PBEsol predicts that VGaO4 (I4_1/amd) (remark: without LO-TO splitting) has a highest Γ-point phonon frequency of 971 1/cm.
PET-OMAD-S (machine-learned potential) predicts that W2TaHfSi4C8 (Cm) has an E_f of 0.10 eV per atom.
TM predicts that rock-salt InP (Fm-3m) has an electronic DOS in a window of about ±0.2 eV centered on the Fermi energy of 0.507 states/eV per atom and an average v_F of 7.030 10⁵ m/s.
LDA predicts that ordered W0.5Mo0.5SSe (P-6m2) has a harmonic mean of the directional hole effective masses of 0.760 m0.
HSE06 predicts that Si5H10N2Te2 (C2/c) (at 6 GPa) has an electron effective mass m* of 0.86 m0.
GLLB-SC gives HfAl2F8 (C2/m) (-2% biaxial strain in the (010) plane) (remark: doubtful) a harmonic mean of the directional hole effective masses of 2.969 m0.
PBEsol predicts that CaCuO2 (P4/mmm) (+3.6% shear strain between [001] and [100]) has an electronic DOS in a window of about ±0.2 eV centered on the Fermi energy of 0.178 states/eV per atom, an average v_F of 6.615 10⁵ m/s, an E_strained − E_unstrained of 1.856 meV atom⁻¹ and a tangential stress of 1.436 GPa.
r2SCAN gives AlGa5P4Sb2 (P3m1) an E_f of -0.36 eV per atom.
PBEsol predicts that MnFeCo20Ni2 (Amm2) (remark: doubtful) has a calculated E_g of 0.00 eV.
HSE06 gives LaAuAl (P-6m2) a calculated E_g of 0.00 eV.
r2SCAN gives ordered Hf3Al0.5Ga0.5N (Amm2) (+1.6% uniaxial strain parallel to [001]) a lattice parameter along the a axis of 8.718 Å, a lattice constant b of 3.301 Å, a cell length c of 11.46 Å, a D_calc of 12.03 g/cm³, an average nearest-neighbor distance of 2.354 Å and a shortest bond length from Hf to its first coordination sphere of 2.235 Å.
r2SCANh predicts that Sn4SO7 (R3) (under +4.5% shear between [0001] and [1-100]) has a calculated smallest direct gap of 1.661 eV.